First-principles data

Calculations on SrTiO3 (space group Cc) with HSE06 on r²SCAN+rVV10 geometries (remark: its symmetry isn't settled) yield a calculated band-gap energy of 3.5 eV. Measurements on SrTiO3 (cubic perovskite, Pm-3m) find a band gap of 3.2 eV.

Calculations on an antiparallel bilayer of CdI2-type ZnCl2 on H-MoTe2 in AbA BaC stacking (sites lettered from the bottom, anions in capitals, strained to a common lattice) with rev-vdW-DF2 (remark: not checked against measurements) yield a calculated band-gap energy of 1.1 eV.

Calculations on Gd-doped polar orthorhombic HfO₂ (Pca2₁) with Gd on 6.25% of cation sites and charge-compensating vacancies on 1.56% of O sites ((001) film at -1% biaxial strain, one quasi-random Hf30Gd2O63 cell) with HSE06 on r²SCAN+rVV10 geometries (remark: not checked against measurements; 4f levels left out) yield a calculated band-gap energy (counting any defect levels) of 4.9 eV.

With HSE06 on r²SCAN+rVV10 geometries, we obtain for polar orthorhombic (Pca21) HfO2 with C on 3.12% of the cation sites (stress-free, one quasi-random Hf31CO64 cell, uniform polarization reversal with oxygen crossing the cation planes, through Pbcm) a calculated band-gap energy (at the transition state) of 5.0 eV.

Calculations on NaCl-type Al₀.₇₅Sc₀.₂₅N with Ga substituting 8.33% of the cations (stress-free, one quasi-random Al32Sc12Ga4N48 cell) with HSE06 on r²SCAN+rVV10 geometries (remark: this method missed its lab check) yield a calculated band-gap energy (counting any defect levels) of 3.1 eV.

Calculations on Al-doped anatase TiO₂ with 4 Al substituting for Ti and 2 oxygen vacancies per 16 formula units (lowest arrangement found, stress-free, space group P-1) with r²SCAN+rVV10 (remark: not checked against measurements; a lower form of the anatase cell exists) yield a calculated band-gap energy of 3.4 eV.

Calculations on nitrogen-doped polar orthorhombic ZrO₂ (space group Pca2_1), N on 3.12% of anion sites, compensating V_O on 1.56% of O sites (stress-free, Zr32O61N2 cell, uniform polarization reversal with the polar and spacer layers swapping roles) with HSE06 on r²SCAN+rVV10 geometries yield a calculated band-gap energy (at the transition state) of 4.4 eV.

With r²SCAN+rVV10, we obtain for nonpolar layered hexagonal Al₀.₇₅Sc₀.₂₅N with its layers held flat and zinc substituting for 8.33% of the cations and oxygen for 8.33% of the anions (stress-free, one quasi-random Al32Sc12Zn4N44O4 cell) (remark: the same calculation in HSE06 missed its lab check) a calculated band-gap energy (counting any defect levels) of 2.2 eV.

Calculations on Ge-doped m-Hf₀.₅Zr₀.₅O₂ (P21/c), 6.25 cat% Ge (clamped to the polar phase's (111) plane at -1% biaxial strain, in its own lowest orientation, one quasi-random Hf15Zr15Ge2O64 cell) with HSE06 on r²SCAN+rVV10 geometries (remark: not checked against measurements; the monoclinic phase is strongly distorted) yield a calculated band-gap energy (counting any defect levels) of 5.7 eV.

With r²SCAN+rVV10, we obtain for sphalerite-type Ga₀.₇₅Sc₀.₂₅N with Al occupying 8.33% of the cation sublattice (stress-free, one quasi-random Ga32Sc12Al4N48 cell) (remark: the same calculation in HSE06 missed its lab check) a calculated band-gap energy (counting any defect levels) of 3.0 eV.

Calculations on zinc blende AlN with Li on 4.17% of the cation sites and V on 4.17% of the cation sites (stress-free, one quasi-random Al44Li2V2N48 cell) with HSE06 on r²SCAN+rVV10 geometries (remark: this method missed its lab check; a structure has almost no gap, so the k-mesh may be too coarse) yield a calculated band-gap energy (counting any defect levels) of 0.6 eV.

Calculations on layered perovskite Sr₃Ti₂O₇ (Ruddlesden-Popper) with 2 La and 2 Na in place of Sr for every 2 formula units (lowest arrangement found, stress-free, space group Cc) with DD-PBE0 on r²SCAN+rVV10 geometries (remark: not checked against measurements) yield a calculated band-gap energy of 4.1 eV.

With LDA, we obtain for polar Pca2₁ Hf₀.₅Zr₀.₅O₂ with cation-site Gd and anion-site F fractions of 6.25% and 3.12% respectively (stress-free, one quasi-random Hf15Zr15Gd2O62F2 cell) (remark: not checked against measurements; 4f levels left out) a calculated band-gap energy (counting any defect levels) of 4.0 eV.

With HSE06 on r²SCAN+rVV10 geometries, we obtain for Sc-doped wurtzite AlN with Sc on 4.17% of cation sites (stress-free, one quasi-random Al46Sc2N48 cell, lowest unconstrained path found for polarization reversal in 48 formula units) a calculated band-gap energy (at the transition state) of 5.0 eV.

With PBEsol, we obtain for polar orthorhombic ZrO₂ (space group 29) with a cation-site Ti fraction of 12.5% (stress-free, one quasi-random Zr28Ti4O64 cell) (remark: not checked against measurements) a calculated band-gap energy (counting any defect levels) of 2.9 eV.

With HSE06 on r²SCAN+rVV10 geometries, we obtain for HfO₂ in the orthorhombic Pbcn structure (clamped to the polar phase's (011) plane at +2% biaxial strain, in its own lowest orientation) (remark: not checked against measurements) a calculated band-gap energy of 6.4 eV.

Calculations on La-doped wurtzite Al₀.₈₃Sc₀.₁₇N with La on 16.7% of cation sites (stress-free, one quasi-random Al32Sc8La8N48 cell, lowest unconstrained path found for polarization reversal in 48 formula units) with HSE06 on r²SCAN+rVV10 geometries yield a calculated band-gap energy (at the transition state) of 3.3 eV.

Calculations on h-BN-like bulk AlN (layers kept flat) with 16.7 cat.% B filling consecutive basal planes one at a time (stress-free, Al40B8N48 cell) with HSE06 on r²SCAN+rVV10 geometries (remark: this method missed its lab check) yield a calculated band-gap energy (counting any defect levels) of 3.8 eV.

Calculations on perovskite (SrTiO₃)_4 containing 3 substitutional Ba at Sr positions (lowest arrangement found, stress-free, space group Pm) with DD-PBE0 on r²SCAN+rVV10 geometries (remark: not checked against measurements; a lower form of the perovskite cell exists) yield a calculated band-gap energy of 3.7 eV.

Calculations on Al-doped polar orthorhombic Hf₀.₅Zr₀.₅O₂ (Pca2₁) with Al on 6.25% of cation sites and charge-compensating vacancies on 1.56% of O sites ((111) film at 0% biaxial strain, one quasi-random Hf15Zr15Al2O63 cell, uniform polarization reversal through the tetragonal structure) with HSE06 on r²SCAN+rVV10 geometries (remark: the tetragonal structure is distorted) yield a calculated band-gap energy (at the transition state) of 5.2 eV.

With rev-vdW-DF2, we obtain for zinc diiodide (space group I4₁/acd, no. 142) (remark: on a k-mesh that can miss the band edges) a calculated band-gap energy of 2.5 eV. When ZnI2 (I41/acd) is measured, the band gap is 4.75 eV.

With PBEsol, we obtain for wurtzite-type GaN with zinc substituted on 4.17% and niobium on 2.08% of the cation sites (stress-free, one quasi-random Ga45Zn2NbN48 cell) (remark: the same calculation in HSE06 missed its lab check) a calculated band-gap energy (counting any defect levels) of 1.7 eV.

Calculations on a 5-layer stack of WS2 in AbA BcB AbA BcB CbC stacking (sites lettered from the bottom, anions in capitals) with r²SCAN+rVV10 (remark: not checked against measurements) yield a calculated band-gap energy of 1.3 eV.

Calculations on layered hexagonal Al₀.₇₅Sc₀.₂₅N alloyed with Ga (8.33% of the cation sublattice), flat layers imposed (clamped to the wurtzite phase's (0001) plane at +1% biaxial strain, one quasi-random Al32Sc12Ga4N48 cell) with r2SCAN (remark: the same calculation in HSE06 missed its lab check) yield a calculated band-gap energy (counting any defect levels) of 2.1 eV.